Q: What does LDA (VWN) give for a neutral vacancy on the Al sublattice (V<sub>Al</sub>) in cubic Zn<sub>7</sub>Al [Fm-3m] (32-atom cell) (remark: doubtful)?
A: The electronic DOS in a window of about ±0.4 eV centered on the Fermi energy is 0.336 states/eV per atom.

Task: estimate the r2SCAN+D3(BJ)-ATM+SOC result for Y at the Pd position (Y<sub>Pd</sub>) in cubic PdSe<sub>2</sub> [Pa-3] (1 in 8).
Answer: electronic DOS in a window of about ±0.4 eV centered on the Fermi energy 0.546 states/eV per atom

Q: What does r2SCAN give for hexagonal ZrPtGa [P-62m]?
A: The electronic DOS in a window of about ±0.4 eV centered on the Fermi energy is 0.331 states/eV per atom.

Q: What does vdW-DF3-opt1 give for L12 Au<sub>3</sub>Cu?
A: The electronic DOS in a window of about ±0.4 eV centered on the Fermi energy is 0.293 states/eV per atom.

Task: estimate the optB88-vdW result for Sr at the Ba position (Sr<sub>Ba</sub>) in tetragonal NaBaNb<sub>2</sub>O<sub>6</sub> [P4/mmm] (25% Sr).
Answer: electronic DOS in a window of about ±0.4 eV centered on the Fermi energy 0.183 states/eV per atom

Q: What does LDA give for Pb at the Ta position (Pb<sub>Ta</sub>) in D022 TaAl<sub>3</sub> (1 in 9)?
A: The electronic DOS in a window of about ±0.4 eV centered on the Fermi energy is 0.306 states/eV per atom.

Task: estimate the r2SCAN result for trigonal BaLaAl<sub>2</sub>Ge<sub>2</sub> [P-3m1].
Answer: electronic DOS in a window of about ±0.4 eV centered on the Fermi energy 0.428 states/eV per atom

Task: estimate the r2SCAN result for Sn at the Cu position (Sn<sub>Cu</sub>) (site 2 of 2) in enargite Cu<sub>3</sub>AsS<sub>4</sub> (1 in 12).
Answer: electronic DOS in a window of about ±0.4 eV centered on the Fermi energy 0.407 states/eV per atom

Task: estimate the LDA result for the neutral C interstitial (C<sub>i</sub>) in hexagonal Ti<sub>3</sub>Ta<sub>2</sub>Ge<sub>3</sub> [P6<sub>3</sub>/mcm] (32-atom cell).
Answer: electronic DOS in a window of about ±0.4 eV centered on the Fermi energy 0.610 states/eV per atom

Q: What does HSE06 give for a neutral Sr-on-La antisite (Sr<sub>La</sub>) (site 2 of 3) in tetragonal SrLa<sub>3</sub>Au<sub>4</sub> [P4/mmm] (32-atom cell)?
A: The electronic DOS in a window of about ±0.4 eV centered on the Fermi energy is 0.619 states/eV per atom.

Task: estimate the PBEsol result for NbCoAl [Pnma].
Answer: electronic DOS in a window of about ±0.4 eV centered on the Fermi energy 0.758 states/eV per atom

Task: estimate the HSE06 result for tetragonal ZrNbSn [I4/mmm].
Answer: electronic DOS in a window of about ±0.4 eV centered on the Fermi energy 0.453 states/eV per atom